{"compound": "solid Al2Mg(acac)4(OiPr)4", "system": "molecular crystal, space group Ccce, 2 formula units per primitive cell", "method": "r2SCAN+rVV10//rev-vdW-DF2", "remark": "the same calculation in rev-vdW-DF2 missed its lab check on differences between like compounds", "static-lattice sublimation energy [kJ/mol]": 197.1, "heat of sublimation at 298 K [kJ/mol]": 194.7}
{"compound": "solid Al(hfac)(Me)2", "system": "molecular crystal (hypothetical), prototype: In analogue, space group: I41/a, f.u. per primitive cell: 8, disorder: approximated by an ordered model", "method": "r2SCAN-D4//rev-vdW-DF2", "remark": "the same calculation in rev-vdW-DF2 missed its lab check on differences between like compounds", "static-lattice sublimation energy [kJ/mol]": 61.6, "ΔH_subl at 298 K (est., static energy less 2RT) [kJ/mol]": 56.7, "D4 London dispersion contribution to the sublimation energy (no vibrations) [kJ/mol]": 40.7}
{"compound": "sublimation 1/2 Ga2(tBu)4(CH5N2)2(s) → GaC9H23N2(g) (CH5N2 has SMILES C[N-]N)", "system": "molecular crystal (hypothetical), prototype: Al analogue, space group: P21/c, f.u. per primitive cell: 2, disorder: approximated by an ordered model", "method": "r2SCAN+rVV10//rev-vdW-DF2", "remark": "the same calculation in rev-vdW-DF2 missed its lab check on differences between like compounds", "static-lattice sublimation energy [kJ/mol]": 158.8, "heat of sublimation at 298 K [kJ/mol]": 154.9}
{"compound": "Ni(C7H18P2)2 (solid, SMILES for C7H18P2: CP(C)CCCP(C)C)", "system": "crystal of discrete molecules packed in C2/c, 2 f.u. in the primitive cell", "method": "r2SCAN+rVV10//rev-vdW-DF2", "remark": "the same calculation in rev-vdW-DF2 missed its lab check on differences between like compounds", "static-lattice sublimation energy [kJ/mol]": 119.8, "ΔH_subl at 298 K (est., static energy less 2RT) [kJ/mol]": 114.8}
{"compound": "solid Cr(C6H6FN)(CO)3 (C6H6FN has SMILES Nc1ccc(F)cc1)", "system": "orthorhombic molecular crystal, Pnma (No. 62), Z = 4", "method": "r2SCAN-D4//rev-vdW-DF2", "remark": "the same calculation in rev-vdW-DF2 missed its lab check on differences between like compounds", "static-lattice sublimation energy [kJ/mol]": 127.3, "heat of sublimation at 298 K [kJ/mol]": 120.7, "D4 London dispersion contribution to the sublimation energy (no vibrations) [kJ/mol]": 53.6}
{"compound": "sublimation 1/2 In2(C4H11OSi)2(CH2SiMe3)4(s) → InC12H33OSi3(g) (C4H11OSi has SMILES C[Si](C)(C)C[O-], CH2SiMe3 has SMILES C[Si](C)(C)[CH2-])", "system": "molecular solid, P-1, 2 f.u. per primitive cell, assumed isostructural with the gallium analogue", "method": "rev-vdW-DF2", "remark": "this method missed its lab check on differences between like compounds; this functional's sublimation energies depend on the pseudopotentials", "static-lattice sublimation energy [kJ/mol]": 185.5, "heat of sublimation at 298 K [kJ/mol]": 180.6}
{"compound": "solid Ta(C5Me5)2H3", "system": "molecular crystal, space group P21/c, 8 formula units per primitive cell", "method": "rev-vdW-DF2", "remark": "this method missed its lab check on differences between like compounds; this functional's sublimation energies depend on the pseudopotentials", "static-lattice sublimation energy [kJ/mol]": 123.3, "ΔH_subl at 298 K (est., static energy less 2RT) [kJ/mol]": 118.3, "E(unrelaxed isolated molecule) − E(crystal per molecule) [kJ/mol]": 128.0, "molecular relaxation energy (gas-phase minimum minus isolated molecule at its crystal geometry) [kJ/mol]": -4.7}
{"compound": "solid Li(hmds)(C5H13NO) (C5H13NO has SMILES COCCN(C)C)", "system": "molecular crystal, space group P21/c, 4 formula units per primitive cell, an ordered model of a disordered crystal", "method": "r2SCAN+rVV10//rev-vdW-DF2", "remark": "the same calculation in rev-vdW-DF2 missed its lab check on differences between like compounds", "static-lattice sublimation energy [kJ/mol]": 115.8, "ΔH_subl at 298 K (est., static energy less 2RT) [kJ/mol]": 110.8}
{"compound": "solid Cr(C17H23)2 (C17H23 has SMILES CC(C)(C)c1c[c-](C(C)(C)C)c2ccccc12)", "system": "molecular crystal, space group P21/c, 4 formula units per primitive cell", "method": "r2SCAN+rVV10//rev-vdW-DF2", "remark": "the same calculation in rev-vdW-DF2 missed its lab check on differences between like compounds", "static-lattice sublimation energy [kJ/mol]": 163.3, "ΔH_subl at 298 K (est., static energy less 2RT) [kJ/mol]": 158.4}
{"compound": "the sublimation Hf2(C8H20N2Si)4(s) → Hf2(C8H20N2Si)4(g) (C8H20N2Si has SMILES CC(C)[N-][Si](C)(C)[N-]C(C)C)", "system": "molecular crystal, space group P21/c, 4 formula units per primitive cell, hypothetical packing copied from the Zr analogue", "method": "r2SCAN-D4//rev-vdW-DF2", "remark": "the same calculation in rev-vdW-DF2 missed its lab check on differences between like compounds", "static-lattice sublimation energy [kJ/mol]": 163.7, "ΔH_subl at 298 K (est., static energy less 2RT) [kJ/mol]": 158.7, "D4 London dispersion contribution to the sublimation energy (no vibrations) [kJ/mol]": 128.1}
{"compound": "the sublimation Ga2(C5H12N3)2(NMe2)4(s) → Ga2(C5H12N3)2(NMe2)4(g) (C5H12N3 has SMILES CN(C)C(=[N-])N(C)C)", "system": "molecular crystal, space group P-1, 2 formula units per primitive cell, hypothetical packing copied from the Al analogue, an ordered model of a disordered crystal", "method": "r2SCAN-D4//rev-vdW-DF2", "remark": "the same calculation in rev-vdW-DF2 missed its lab check on differences between like compounds", "static-lattice sublimation energy [kJ/mol]": 141.3, "ΔH_subl at 298 K (est., static energy less 2RT) [kJ/mol]": 136.3, "D4 London dispersion contribution to the sublimation energy (no vibrations) [kJ/mol]": 96.4}
{"compound": "solid Mg(C5Me5)(C2H12B2N)(thf) (C2H12B2N has SMILES [BH3-][N+]([BH3-])(C)C)", "system": "crystal of discrete molecules packed in P21/c, 4 f.u. in the primitive cell", "method": "r2SCAN+rVV10//rev-vdW-DF2", "remark": "the same calculation in rev-vdW-DF2 missed its lab check on differences between like compounds", "static-lattice sublimation energy [kJ/mol]": 138.7, "heat of sublimation at 298 K [kJ/mol]": 134.0}
{"compound": "the sublimation 1/2 Y2(OtBu)2(C5H5)4(s) → YC14H19O(g)", "system": "molecular crystal, space group P21/c, 2 formula units per primitive cell, hypothetical packing copied from the Er analogue", "method": "rev-vdW-DF2", "remark": "this method missed its lab check on differences between like compounds; this functional's sublimation energies depend on the pseudopotentials", "static-lattice sublimation energy [kJ/mol]": 182.2, "heat of sublimation at 298 K [kJ/mol]": 173.2}
{"compound": "solid Mg(C13H19N2)2 (C13H19N2 has SMILES CC(C)N=c1cccccc1[N-]C(C)C)", "system": "crystal of discrete molecules packed in P21/c, 4 f.u. in the primitive cell", "method": "r2SCAN-D4//rev-vdW-DF2", "remark": "the same calculation in rev-vdW-DF2 missed its lab check on differences between like compounds", "static-lattice sublimation energy [kJ/mol]": 153.2, "ΔH_subl at 298 K (est., static energy less 2RT) [kJ/mol]": 148.3, "D4 London dispersion contribution to the sublimation energy (no vibrations) [kJ/mol]": 104.8}
{"compound": "the sublimation Tl4(OtBu)4(s) → Tl4(OtBu)4(g)", "system": "molecular crystal, space group P-43n, 8 formula units per primitive cell", "method": "PBE0-D4//rev-vdW-DF2", "remark": "the same calculation in rev-vdW-DF2 missed its lab check on differences between like compounds", "static-lattice sublimation energy [kJ/mol]": 122.9, "ΔH_subl at 298 K (est., static energy less 2RT) [kJ/mol]": 117.9, "D4 London dispersion contribution to the sublimation energy (no vibrations) [kJ/mol]": 146.4}
{"compound": "solid Mo(C13H28N3)(NtBu)2Cl (C13H28N3 has SMILES CC(C)N=C([N-]C(C)C)N(C(C)C)C(C)C)", "system": "molecular crystal, space group P-1, 2 formula units per primitive cell, hypothetical packing copied from the W analogue", "method": "rev-vdW-DF2", "remark": "this method missed its lab check on differences between like compounds; this functional's sublimation energies depend on the pseudopotentials", "static-lattice sublimation energy [kJ/mol]": 139.2, "ΔH_subl at 298 K (est., static energy less 2RT) [kJ/mol]": 134.3, "E(unrelaxed isolated molecule) − E(crystal per molecule) [kJ/mol]": 145.0, "molecular relaxation energy (gas-phase minimum minus isolated molecule at its crystal geometry) [kJ/mol]": -5.8}
{"compound": "solid Fe(C15H19)2 (C15H19 has SMILES CC(C)c1c[c-](C(C)C)c2ccccc12)", "system": "molecular crystal, space group P21/c, 4 formula units per primitive cell", "method": "PBE0-D4//rev-vdW-DF2", "remark": "the same calculation in rev-vdW-DF2 missed its lab check on differences between like compounds", "static-lattice sublimation energy [kJ/mol]": 123.1, "ΔH_subl at 298 K (est., static energy less 2RT) [kJ/mol]": 118.1, "D4 London dispersion contribution to the sublimation energy (no vibrations) [kJ/mol]": 153.7}
{"compound": "solid Ru(C17H29)(C13H19) (C17H29 has SMILES CC(C)(C)c1cc(C(C)(C)C)[c-](C(C)(C)C)c1, C13H19 has SMILES C=C(C)[CH-]C1=CCC2CC1C2(C)C)", "system": "molecular crystal, P212121, Z = 4 (primitive cell), model packing from the Fe analogue, not an observed structure", "method": "PBE0-D4//rev-vdW-DF2", "remark": "the same calculation in rev-vdW-DF2 missed its lab check on differences between like compounds", "static-lattice sublimation energy [kJ/mol]": 112.8, "ΔH_subl at 298 K (est., static energy less 2RT) [kJ/mol]": 107.8, "D4 London dispersion contribution to the sublimation energy (no vibrations) [kJ/mol]": 139.3}
{"compound": "solid Fe(C5H3BrI)(C5H5) (C5H3BrI has SMILES Brc1c[cH-]cc1I)", "system": "crystal of discrete molecules, P212121, 4 f.u. per primitive cell", "method": "rev-vdW-DF2", "remark": "this method missed its lab check on differences between like compounds; this functional's sublimation energies depend on the pseudopotentials", "static-lattice sublimation energy [kJ/mol]": 100.1, "heat of sublimation at 298 K [kJ/mol]": 95.7, "E(unrelaxed isolated molecule) − E(crystal per molecule) [kJ/mol]": 102.3, "molecular relaxation energy (gas-phase minimum minus isolated molecule at its crystal geometry) [kJ/mol]": -2.2}
{"compound": "solid Fe(C18H26Si) (C18H26Si has SMILES CC1(C)C=C[C-]([Si](C)(C)[C-]2C=CC(C)(C)C=C2)C=C1)", "system": "crystal of discrete molecules packed in P21/c, 4 f.u. in the primitive cell", "method": "PBE0-D4//rev-vdW-DF2", "remark": "the same calculation in rev-vdW-DF2 missed its lab check on differences between like compounds", "static-lattice sublimation energy [kJ/mol]": 92.9, "ΔH_subl at 298 K (est., static energy less 2RT) [kJ/mol]": 88.0, "D4 London dispersion contribution to the sublimation energy (no vibrations) [kJ/mol]": 107.1}
{"compound": "sublimation 1/2 Ga2(C4H11OSi)2(CH2SiMe3)4(s) → GaC12H33OSi3(g) (C4H11OSi has SMILES C[Si](C)(C)C[O-], CH2SiMe3 has SMILES C[Si](C)(C)[CH2-])", "system": "crystal of discrete molecules packed in P-1, 2 f.u. in the primitive cell", "method": "rev-vdW-DF2", "remark": "this method missed its lab check on differences between like compounds; this functional's sublimation energies depend on the pseudopotentials", "static-lattice sublimation energy [kJ/mol]": 170.8, "heat of sublimation at 298 K [kJ/mol]": 165.7}
{"compound": "solid Fe(C19H33)(C5H5) (C19H33 has SMILES CCCCCCCCCCCCCCc1ccc[cH-]1)", "system": "crystal of discrete molecules packed in C2/c, 4 f.u. in the primitive cell", "method": "r2SCAN-D4//rev-vdW-DF2", "remark": "the same calculation in rev-vdW-DF2 missed its lab check on differences between like compounds", "static-lattice sublimation energy [kJ/mol]": 164.7, "ΔH_subl at 298 K (est., static energy less 2RT) [kJ/mol]": 159.7, "D4 London dispersion contribution to the sublimation energy (no vibrations) [kJ/mol]": 108.3}
{"compound": "solid Mg(C12H27N2Si)2 (C12H27N2Si has SMILES CC(C)(C)[N-][Si](C)(C)CN1CCCCC1)", "system": "crystal of discrete molecules packed in P21/c, 4 f.u. in the primitive cell", "method": "rev-vdW-DF2", "remark": "this method missed its lab check on differences between like compounds; this functional's sublimation energies depend on the pseudopotentials", "static-lattice sublimation energy [kJ/mol]": 158.4, "ΔH_subl at 298 K (est., static energy less 2RT) [kJ/mol]": 153.4, "E(unrelaxed isolated molecule) − E(crystal per molecule) [kJ/mol]": 162.6, "molecular relaxation energy (gas-phase minimum minus isolated molecule at its crystal geometry) [kJ/mol]": -4.2}
{"compound": "solid Gd(thd)3(bipy)", "system": "molecular crystal, space group P-1, 2 formula units per primitive cell, hypothetical packing copied from the Dy analogue", "method": "r2SCAN+rVV10//rev-vdW-DF2", "remark": "the same calculation in rev-vdW-DF2 missed its lab check on differences between like compounds", "static-lattice sublimation energy [kJ/mol]": 217.3, "heat of sublimation at 298 K [kJ/mol]": 213.0}
{"compound": "solid Zn(C8H14NO)2 (C8H14NO has SMILES CC([O-])=CC(C)=NC(C)C)", "system": "molecular crystal, space group Iba2, 4 formula units per primitive cell", "method": "r2SCAN+rVV10//rev-vdW-DF2", "remark": "the same calculation in rev-vdW-DF2 missed its lab check on differences between like compounds", "static-lattice sublimation energy [kJ/mol]": 146.1, "heat of sublimation at 298 K [kJ/mol]": 141.1}
{"compound": "solid Cu(C10H12NO)2 (C10H12NO has SMILES CC(C)N=c1cccccc1[O-])", "system": "crystal of discrete molecules, P41212, 4 f.u. per primitive cell", "method": "r2SCAN+rVV10//rev-vdW-DF2", "remark": "the same calculation in rev-vdW-DF2 missed its lab check on differences between like compounds", "static-lattice sublimation energy [kJ/mol]": 161.3, "heat of sublimation at 298 K [kJ/mol]": 157.1}